r²SCAN+D3(BJ) run on TaS₂H [No. 160], two-dimensional (2D) nanosheet, 2 layers thick finished: cleavage energy Ecl = 0.43 J/m^2
r²SCAN+D3(BJ) run on GaCl [C2/m], sheet, 4 layers finished: cleavage energy Ecl = 0.21 J/m^2
rVV10 run on TaSn₂S₆ [No. 12], two-dimensional (2D) nanosheet, number of layers: 1 finished: cleavage energy Ecl = 0.36 J/m^2
rVV10 run on GeSbTe₃ [No. 11], two-dimensional (2D) nanosheet, number of layers: 1 finished: cleavage energy Ecl = 0.50 J/m^2
rVV10 run on GaSF [R3m], sheet, 3 layers finished: cleavage energy Ecl = 1.02 J/m^2
HSE06+D3 run on Ca₂PbI₆ [No. 162], two-dimensional (2D) nanosheet, number of layers: 1 finished: cleavage energy Ecl = 0.11 J/m^2
rVV10 run on BaPb₂C₂O₆F₂ [No. 166], two-dimensional (2D) nanosheet, 3 layers thick finished: cleavage energy Ecl = 0.57 J/m^2
rVV10 run on ordered SnS₁.₅Se₀.₅ [No. 2], two-dimensional (2D) nanosheet, 2 layers thick finished: cleavage energy Ecl = 0.34 J/m^2
HSE06+D3 run on Al₂Si₂P₃Br₃ [No. 157], two-dimensional (2D) nanosheet, 2 layers thick finished: cleavage energy Ecl = 0.16 J/m^2
DFT-LDA run on Ga2TeS [P63mc], sheet, 1 layer finished: cleavage energy Ecl = 0.16 J/m^2
HSE06+D3 run on NbSe2Cl2 [P-1], sheet, 2 layers finished: cleavage energy Ecl = 0.21 J/m^2
PET-MAD-S 1.6+D3(BJ) (machine-learned potential) run on In₅Ga₃Te₄Se₄ [No. 8], two-dimensional (2D) nanosheet, 2 layers thick finished: cleavage energy Ecl = 0.34 J/m^2